## hafnium zirconium selenide Hf₂ZrSe₆ (C2/m, No. 12), 2D sheet, thickness 1 layer
PET-OMAD-S (machine-learned potential) results
remark: doubtful: it includes the strain energy of another functional's geometry
energy of formation: -1.3 eV/atom

## platinum nickel silicide PtNiSi₂ (P4mm, No. 99)
PET-OMat-S (machine-learned potential) results
energy of formation: -0.5 eV/atom

## magnesium cadmium lead fluoride Mg₂CdPbF₈ (I4/mmm, No. 139)
GGA-PBE results
remark: doubtful: it includes the strain energy of another functional's geometry
energy of formation: -2.7 eV/atom

## Ba₂SrHfTi₂O₉ (Cmmm, No. 65)
rSCAN results
remark: doubtful: it includes the strain energy of another functional's geometry
energy of formation: -3.5 eV/atom

## ordered Sn₀.₄Ge₀.₂Si₀.₄ (Imm2, No. 44)
r²SCAN results
energy of formation: 0.1 eV/atom

## CdZnS2 (P3m1)
MACE-MPA-0 (machine-learned potential) results
energy of formation: -0.7 eV/atom

## ordered BiSbSe₁.₅Te₁.₅ (Pm, No. 6)
GGA-PBE results
energy of formation: -0.2 eV/atom

## titanium tantalum niobium carbide TiTa₃NbC₅ (R3m, No. 160)
MACE-MPA-0 (machine-learned potential) results
energy of formation: -0.7 eV/atom